Simulation summary

* tetragonal zirconium antimonide Zr3Sb4 [I4/mmm], Sc_{Zr} (14-fold site), 1-in-15 replacement: DFT (r2SCAN) substitution energy -0.24 eV
* YScInN3 [C2], Cd substituting for In (site 1 of 2), 1 in 6: DFT (PBEsol) substitution energy 1.51 eV
* TeI4 [P-1], Sb substituting for Te, 1 in 6: DFT (LDA) (remark: doubtful: it includes the strain energy of another functional's geometry) substitution energy -0.32 eV
* trigonal tantalum boride TaB2 [P-3m1], Al_{Ta}, 1-in-18 replacement: r2SCAN+SOC substitution energy 2.03 eV
* cubic lithium aluminum silicide LiAlSi [F-43m], As_{Si}, 1-in-16 replacement: DFT (PBEsol) substitution energy -0.42 eV
* tetragonal YAgIn5 intermetallic [P4/mmm], Zn_{In} (12-fold site), 1-in-20 replacement: DFT (PBEsol) substitution energy 0.19 eV
* YSi3 [I4/mmm, no. 139], substitutional Mn impurity at the Y site (17-fold site), 1 out of 8: AM05 (remark: doubtful: it includes the strain energy of another functional's geometry) substitution energy 3.27 eV
* trigonal strontium copper zinc antimonide Sr3Cu2Zn2Sb4 [P-3m1], Hg_{Zn}, 1-in-6 replacement: r2SCAN+D3(BJ)-ATM substitution energy 0.45 eV